* W₂MoSi₆ (tungsten molybdenum silicide) [No. 69], neutral Mo antisite on the Si site (Mo_Si) (next to 3 Mo, 5 Si and 2 W), relative to the pure elements, supercell of 27 atoms: PET-OMat-S (machine-learned potential) defect formation energy 2.63 eV
* GeSi₃C₃Sn [No. 156], neutral missing C atom (V_C) (next to 1 Si), relative to the pure elements, supercell of 32 atoms: GGA-PBE (remark: doubtful) defect formation energy 0.20 eV
* GaAl5P6 [P3m1], neutral Al-on-P antisite (site 5 of 6), 36-atom cell, from the pure elements: GGA-PBEsol defect formation energy 3.34 eV
* Tl₃AsSe₃ [No. 160], neutral Se antisite on the As site (Se_As), relative to the pure elements, supercell of 28 atoms: r²SCAN defect formation energy 1.29 eV
* ZrTiWSi₆ (zirconium titanium tungsten silicide) [No. 3], neutral missing Si atom (V_Si) (next to 9 Si, 1 Ti, 1 W and 3 Zr), relative to the pure elements, supercell of 36 atoms: r²SCAN defect formation energy 2.23 eV
* ZnMgCd₂S₃Te [No. 6], neutral missing Cd atom (V_Cd) (next to 3 S and 1 Te), relative to the pure elements, supercell of 32 atoms: r2SCAN+D4 (remark: doubtful: it includes the strain energy of another functional's geometry) defect formation energy 3.84 eV
* AlGa₃P₂As₂ [No. 160], neutral interstitial P (Pᵢ), relative to the pure elements, supercell of 32 atoms: MACE-MPA-0 (machine-learned potential) defect formation energy 2.72 eV
* TaNbO₅ (tantalum niobium oxide) [No. 6], neutral missing O atom (V_O) (next to 2 Nb and 1 Ta), relative to the pure elements, supercell of 28 atoms: GGA-PBE (remark: doubtful: it includes the strain energy of another functional's geometry) defect formation energy 5.19 eV
* Mn3Ir [P63/mmc], neutral Mn-on-Ir antisite, 24-atom cell, Ir-rich: GGA-PBE (remark: doubtful: the run may have ended in a false, metastable or unconverged electronic or spin state) defect formation energy 1.23 eV
* BiSbTe₃ [No. 160], neutral Sb antisite on the Bi site (Sb_Bi), relative to the pure elements, supercell of 35 atoms: PBE+D3(BJ) defect formation energy 0.26 eV
* HfSi5N8 [I-4], neutral N vacancy (next to 2 Si), 28-atom cell, from the pure elements: r²SCAN defect formation energy 3.34 eV
* SnPbSeTe [No. 160], neutral Pb antisite on the Sn site (Pb_Sn), relative to the pure elements, supercell of 28 atoms: revTPSS (remark: doubtful: it includes the strain energy of another functional's geometry) defect formation energy -0.12 eV
* hP12-WB₂ [No. 194], neutral missing W atom (V_W), boron-rich, 48 atoms/cell: r²SCAN defect formation energy 0.95 eV
* HfTaCN [R3m], neutral Hf-on-Ta antisite, 28-atom cell, from the pure elements: GGA-PBEsol defect formation energy -1.19 eV
* ordered Ga₀.₄Al₀.₆ [No. 71], neutral H interstitial (Hᵢ), aluminum-rich, 35 atoms/cell: GGA-PBEsol defect formation energy 0.50 eV
* Hf₂ZrTiO₈ (hafnium zirconium titanium oxide) [No. 3], neutral Zr antisite on the Hf site (Zr_Hf) (site 2 of 2), relative to the pure elements, supercell of 36 atoms: revTPSS (remark: doubtful: it includes the strain energy of another functional's geometry) defect formation energy 0.39 eV
* La3Al2GaO9 [P-3m1], neutral La vacancy (site 1 of 2), 45-atom cell, from the pure elements: SevenNet-l3i5 (machine-learned potential) defect formation energy 10.93 eV
* Ru [Fm-3m], neutral Ru vacancy, 27-atom cell, from the pure elements: EAM (force field) defect formation energy 1.92 eV
* CoNi₃Si₈ (cobalt nickel silicide) [No. 221], neutral missing Ni atom (V_Ni), relative to the pure elements, supercell of 24 atoms: GGA-PBEsol defect formation energy 2.61 eV
* ordered Ge₀.₇₅Si₀.₂₅ [No. 166], neutral Ge antisite on the Si site (Ge_Si), +1% equibiaxial strain in (0001) ∥ cubic {111}, supercell size: 32 atoms, μ at the Ge-rich limit: DFT-LDA defect formation energy 0.08 eV
* ZnTlGaO4 [R3m], neutral Tl vacancy, 28-atom cell, from the pure elements: GGA-PBEsol defect formation energy 6.22 eV
* TiNbO₄ (titanium niobium oxide) [No. 113], neutral missing Ti atom (V_Ti), relative to the pure elements, supercell of 24 atoms: MACE-MPA-0 (machine-learned potential) defect formation energy 3.71 eV
* TaNbWSe4S2, neutral S vacancy (next to 2 Ta and 1 W) in a sheet, 27-atom cell, from the pure elements: GGA-PBEsol defect formation energy 3.24 eV
* BaSr2Ti3O9 [P-3m1], neutral Sr vacancy, 30-atom cell, from the pure elements: GGA-PBEsol defect formation energy 8.96 eV